orthorhombic HfO2 [Pca2_1, no. 29], oxygen monovacancy, charge -1, spin 1/2, on the O site with 4 Hf at a mean 2.18 Å, about C1 symmetry, nucleus: O with 3 Hf at 2.01 to 2.18 Å, 2.18 Å from the atom with the most spin
functional: r2SCAN on HSE06 geometries
remark: the electron may be partly the host's own; in a test radical the isotropic part was over 25% off the all-electron value
¹⁷O Fermi contact term: -17.0 MHz
b(¹⁷O) in A∥ = a + 2b: -3.98 MHz

alpha-quartz SiO2 [P3_221, no. 154], pair made of aluminum substituting for silicon and fluorine substituting for oxygen, charge -1, spin 1/2, about C1 symmetry, nucleus: O with 1 Si at 1.58 Å and 1 Al at 1.73 Å, 3.31 Å from the atom with the most spin
functional: PBEsol on HSE06 geometries
remark: this charge is never the stable one
¹⁷O Fermi contact term: -46.3 MHz
b(¹⁷O) in A∥ = a + 2b: -2.81 MHz
eQV_zz/h at the ¹⁷O nucleus: -3.85 MHz
∫(ρ↑ − ρ↓) dV over the atom's Voronoi cell: 0.042 electrons